ZnGa2TeO6 (C2/c)
functional: r2SCAN shifted to the HSE06 gap
photon energy hν at the 1 per micron onset of direct absorption: 4.20 eV
calculated absorption onset relative to the band gap: 0.04 eV
photon energy hν at the 10 per micron onset of direct absorption: 4.63 eV
direct contribution to the absorption coefficient at 589 nm: 0.00 per μm
ideal solar conversion efficiency of a 0.5 micron thick PV cell without phonon-assisted absorption: 0.0 %

C22H26N4O2S2 (#2)
functional: r2SCAN+rVV10 shifted to the HSE06 gap
photon energy hν at the 1 per micron onset of direct absorption: 3.90 eV
calculated absorption onset relative to the band gap: 0.24 eV
photon energy hν at the 10 per micron onset of direct absorption: 4.13 eV
direct contribution to the absorption coefficient at 589 nm: 0.00 per μm
ideal solar conversion efficiency of a 0.5 micron thick PV cell without phonon-assisted absorption: 0.2 %

YGeF7 (P21/c)
functional: r2SCAN shifted to the HSE06 gap
photon energy hν at the 1 per micron onset of direct absorption: 8.81 eV
calculated absorption onset relative to the band gap: 0.10 eV
photon energy hν at the 10 per micron onset of direct absorption: 9.45 eV
direct contribution to the absorption coefficient at 589 nm: 0.00 per μm
ideal solar conversion efficiency of a 0.5 micron thick PV cell without phonon-assisted absorption: 0.0 %

LiLaO2 (P21/c)
functional: r2SCAN shifted to the HSE06 gap
photon energy hν at the 1 per micron onset of direct absorption: 5.55 eV
calculated absorption onset relative to the band gap: 0.36 eV
photon energy hν at the 10 per micron onset of direct absorption: 5.93 eV
direct contribution to the absorption coefficient at 589 nm: 0.00 per μm
ideal solar conversion efficiency of a 0.5 micron thick PV cell without phonon-assisted absorption: 0.0 %